First-principles data

HSE06 predicts that cesium rubidium bromide (CsRb4Br5) [Immm, no. 71] has a computed band gap Eg of 5.4 eV.
MS-PBEl predicts that a neutral Y-on-Ga antisite (8-fold site) in Y2Pt4InGa3 [P-4m2] (30-atom cell) has a density of states N(E) averaged over approximately EF ± 0.4 eV of 0.494 states/eV per atom.
rVV10 gives a 2D sheet of titanium sulfide (TiS5) [Cmcm, no. 63] (3 layers) a cleaving energy of 0.3 J m⁻².
r2SCAN predicts that the (100) facet of intermetallic ZrMnPt2 [I4/mmm, no. 139] (12.0 Å film) has a density of states N(E) averaged over approximately EF ± 0.2 eV of 0.584 states/eV per atom, a spin polarization near the Fermi level of -17.60 % and a largest single-site spin moment (m_max) of 4.543 Bohr magnetons.
r²SCAN+SOC predicts that Zr replacing Ta (next to 2 Ir and 6 W) in intermetallic Ta4W3Ir [Pmmm, no. 47] (1 in 16) (remark: doubtful: it includes the strain energy of another functional's geometry) has a substitution energy of 0.5 eV.
r²SCAN+SOC predicts that Li replacing Mg in intermetallic Mg2Sc3Cu [P4/mmm, no. 123] (1 in 8) has a density of states N(E) averaged over approximately EF ± 0.4 eV of 0.868 states/eV per atom.
HSE06 gives P replacing S in lithium lutetium sulfide (LiLuS2) [R-3m, no. 166] (1 in 14) (remark: doubtful: it includes the strain energy of another functional's geometry) a substitution energy of 3.4 eV.
r2SCAN gives intermetallic Ta2Pt2AlIn [P-4m2, no. 115] a harmonic mean of the directional hole effective masses of 0.224 m_0, a Hill shear modulus of 81.20 GPa, a VRH Young's modulus of 212.1 GPa, a formation energy referenced to the F-43m phases of TaPtAl and TaPtIn of 4.000 meV atom⁻¹, a Voigt-Reuss-Hill Poisson ratio ν_VRH of 0.306 and a vL (polycrystal) of 4.748 km s⁻¹.
r²SCAN+rVV10 predicts that a neutral Nb vacancy in Nb2FePtSn2 [I-42d] (24-atom cell, from the pure elements) (remark: doubtful: it includes the strain energy of another functional's geometry) has a formation energy of 2.6 eV.
HSE12s predicts that a (010)-oriented film of calcium vanadium oxide (Ca2VO4) (about 14 Å thick (on the ordered crystal's own axes), with Mg for the outermost Ca) has a CBM depth below vacuum of 2.8 eV.
LDA predicts that Ge replacing As (site 2 of 2) in In7P3As4 [R3, no. 146] (1 in 8) (remark: doubtful) has a cell spin magnetic moment of 0.036 Bohr magnetons and a largest single-site spin moment (m_max) of 0.008 Bohr magnetons.
BEEF-vdW gives Cd replacing Mo (10-fold site) in intermetallic MoAl4 [Cm, no. 8] (1 in 6) (remark: doubtful: it includes the strain energy of another functional's geometry) a substitution energy of 2.8 eV.